InGaS3 (Cm, monoclinic) by PBE → hole mass (harmonic mean over directions) 1.242 m_e, shear modulus (Hill average) 14.25 GPa, Young's modulus (Hill average) 35.66 GPa
In4P3Sb (I-42m, tetragonal) by PBE (remark: doubtful: the gap is so narrow that the bands may be inverted) → hole mass (harmonic mean over directions) 0.064 m_e
MgCdZn2Si2O8 (C2/m, monoclinic) by PBE+D3 → hole mass (harmonic mean over directions) 1.127 m_e, energy of mixing from MgZnSiO4 and CdZnSiO4 in the Imma structure 15.65 meV/atom
Ga4AlP5 (I-4m2, tetragonal) by RPBE → hole mass (harmonic mean over directions) 0.239 m_e
Bi2Sb2Se3Te2S (Cm, monoclinic) by r²SCAN+D4 (remark: doubtful: the gap is so narrow that the bands may be inverted) → hole mass (harmonic mean over directions) 0.139 m_e
SnGeO4 (Pc, monoclinic) by r2SCAN (remark: doubtful) → hole mass (harmonic mean over directions) 4.717 m_e
TiBrCl (P4/nmm) by PBEsol → hole mass (harmonic mean over directions) 2.174 m_e, largest spin moment on one atom 1.626 μB
2H-molybdenum ditelluride (P6_3/mmc, hexagonal), two-dimensional crystal, 3-layer-thick film by rev-vdW-DF2 (remark: doubtful) → hole mass (harmonic mean over directions) 1.685 m_e